{"formula": "Sc6AlSn", "sg": "P4/mmm", "case": "+3% shear strain between [001] and [100]", "xc": "DFT (r2SCAN)", "computed band-gap energy [eV]": 0.00}
{"formula": "NbMoNi3Al3 intermetallic", "sg": "Pmm2", "xc": "DFT (r2SCAN)", "computed band-gap energy [eV]": 0.00}